W<sub>2</sub>CaO<sub>6</sub> (R32) by DFT-r2SCAN → current spin polarization (I<sub>maj</sub> − I<sub>min</sub>)/(I<sub>maj</sub> + I<sub>min</sub>) 0.0 %, ω<sub>p</sub>,min over all directions 5.38 eV, plasma frequency maximized over polarization directions 5.47 eV, electron mean free path–resistivity product λρ_0 13.6 10⁻¹⁶ Ω m², ρ × λ (best axis) 13.2 10⁻¹⁶ Ω m², ρ × λ (worst-case axis) 13.7 10⁻¹⁶ Ω m²
Cd<sub>7</sub>Sc (Cmcm) by DFT-r2SCAN → formation energy -0.13 eV atom⁻¹
HfBO (P-3m1) by r2SCAN+rVV10 → ρ 9.66 g/cm3, decomposition energy (negative if stable) 388 meV/atom, E<sub>coh</sub> 7.37 eV atom⁻¹, density of states at the Fermi level 0.17 per eV per atom
SnY<sub>2</sub>CaC (P4/mmm) by DFT-r2SCAN → average volume per atom 23.8 Å³/atom
PbGeTe<sub>2</sub> (R3m) by r2SCAN+rVV10 → ρ 7.29 g/cm3, decomposition energy (negative if stable) 47 meV/atom, E<sub>coh</sub> 3.27 eV atom⁻¹
Ba2B3S6Br (R-3c) by DFT-HSE06 → average volume per atom 28.9 Å³/atom
Pd<sub>3</sub>CaH (Pm-3m) by DFT-r2SCAN → average volume per atom 14.1 Å³/atom
Bi2Sn2PoTe4 (P-3m1) by optB86b-vdW → average volume per atom 34.0 Å³/atom